At the HSE06 level, Be9Zn3As4Te6 (C222, No. 21) shows an E_f of -0.32 eV per atom.
At the HSE06 level, a neutral O vacancy defect in Sr4Ta2O9 (P-3c1, No. 165) shows a vacancy-induced Δμ_tot of 0.00 μB.
At the r2SCAN level, a neutral Ag vacancy in KAgSe (P63/mmc) shows a vacancy-induced Δμ_tot of 0.00 μB.
According to B3LYP, BeCd7SnSi7As12P4 (P1, No. 1) has a calculated band gap of 1.68 eV.
According to r2SCAN, Nd2ReO5 (I4/m, No. 87) has a volume of 14.4 Å^3/atom.
At the r2SCAN level, Nb2Mo3O14 (Pmn21, No. 31) shows a modulus of elasticity in shear of 54 GPa and an elastic modulus (E) of 142 GPa.
According to r2SCAN, Ba2Sc8Mg7Zr16C19 (P-3m1) has a bulk modulus of 79 GPa.
At the r2SCAN level, Ni4GaSi7 (R3m, No. 160) shows an E_f of -0.37 eV per atom.